{"compound": "amorphous InGaZnO_x (In/Ga/Zn molar ratio 1/2/1)", "system": "Ga atom (bonded to 5 O at 1.85 to 1.98 Å), defect-free, quenched sample 3", "method": "LAK on r2SCAN geometries", "remark": "such values missed their lab check; a learned potential made the glass; the sign means little, as η is near 1", "quadrupole coupling C_Q of ⁷¹Ga [MHz]": 12.5}
{"compound": "a-InGaZnO₄ at a low density of 5.24 g/cm³", "system": "Ga atom (bonded to 4 O; 2.02 Å from the defect) at an O vacancy (charge +2; the missing O was bonded to 2 Ga and 1 Zn; nearest metals Ga at 1.8 Å, Ga at 2.0 Å, Zn at 2.3 Å, Zn at 3.0 Å and Zn at 3.7 Å)", "method": "HSE06 on r2SCAN geometries", "remark": "such values missed their lab check; a learned potential made the glass; includes a lasting rearrangement of the glass", "quadrupole coupling C_Q of ⁷¹Ga [MHz]": 24.0}